DFT results

r²SCAN gives a (010) film of Ca2MnO4 (about 14 Å thick (on the ordered crystal's own axes), with Pb for the outermost Ca) a net magnetic moment μ of 0.43 Bohr magnetons per atom.
r²SCAN gives Fe3MgO5 in Cmcm (remark: not the ground state) a net magnetic moment μ of 1.56 Bohr magnetons per atom.
GGA-PBEsol gives the (001) surface of neptunium arsenide (NpAs) in Fm-3m (11.4-Å-thick slab) a net magnetic moment μ of 1.91 Bohr magnetons per atom.
HSE predicts that the ZnCo4Hf5 (110) surface in P4/mmm (6.7-Å-thick slab) has a net magnetic moment μ of 0.18 Bohr magnetons per atom.
HSE gives the (100) surface of PtNi3 in I4/mmm (9.0 Å film) (remark: doubtful: the cells may be in different spin or electronic states, so their differences needn't come from the stated change) a net magnetic moment μ of 0.79 Bohr magnetons per atom.
HSE predicts that the PdEuP (11-20) surface in P63/mmc (4.1-Å-thick slab) has a net magnetic moment μ of 2.26 Bohr magnetons per atom.
GGA-PBEsol predicts that the perovskite yttrium chromite (001) surface (10.4-Å-thick slab) (remark: not the ground state) has a net magnetic moment μ of 0.60 Bohr magnetons per atom.
r²SCAN gives PtNi4Pd4 in I4/mmm a net magnetic moment μ of 0.59 Bohr magnetons per atom.
HSE predicts that FeRh4ZnSnPb in I-4m2 has a net magnetic moment μ of 0.54 Bohr magnetons per atom.
r²SCAN predicts that Co3TaSc2 in P4/mmm has a net magnetic moment μ of 0.36 Bohr magnetons per atom.
r²SCAN predicts that the Pt6Co5W (010) surface in Cmmm (5.7-Å-thick slab) has a net magnetic moment μ of 0.85 Bohr magnetons per atom.
r²SCAN predicts that the Cu4Ag2Ni (11-20) surface in R3m (6.6-Å-thick slab) has a net magnetic moment μ of 0.09 Bohr magnetons per atom.
GGA-PBEsol gives Al4PtNiCo4Ir2Ti4 in I-42m a net magnetic moment μ of 0.18 Bohr magnetons per atom.
HSE gives the VMn2S4 (001) surface in C2/m (15.6-Å-thick slab) a net magnetic moment μ of 1.29 Bohr magnetons per atom.
rev-vdW-DF2 predicts that a sheet of MnRhCl6 in C2 (2 layers) has a net magnetic moment μ of 0.50 Bohr magnetons per atom.
GGA-PBEsol predicts that MnFe2MgN in P4/mmm has a net magnetic moment μ of 0.79 Bohr magnetons per atom.
HSE predicts that MnCaCl6 in C2 has a net magnetic moment μ of 0.38 Bohr magnetons per atom.
mBEEF gives ordered Sr0.5Ca0.5RuPb2O6 in P-1 a net magnetic moment μ of 0.20 Bohr magnetons per atom.
vdW-DF2 gives a (10-10) film of Zr3Mn3Ge2Si (about 11 Å thick (on the ordered crystal's own axes), with Sn for the outermost Ge) a net magnetic moment μ of 0.68 Bohr magnetons per atom.
HSE gives Ru4VTa2Sc in P4/mmm a net magnetic moment μ of 0.24 Bohr magnetons per atom.
HSEsol gives Fe3CaO4 in Pm-3m a net magnetic moment μ of 1.50 Bohr magnetons per atom.
DFT-LDA predicts that a (10-11) thin film of Ni2PdCo2 (~9 Å thick, indexed on the ordered crystal's axes) has a net magnetic moment μ of 0.99 Bohr magnetons per atom.
PBEsol+SOC gives the (110) surface of ZrNbMn2 in P4/mmm (4.3 Å film) a net magnetic moment μ of 0.72 Bohr magnetons per atom.
GGA-PBEsol predicts that the Ni2PtFe3 (110) surface in P4/mmm (5.5-Å-thick slab) has a net magnetic moment μ of 1.77 Bohr magnetons per atom.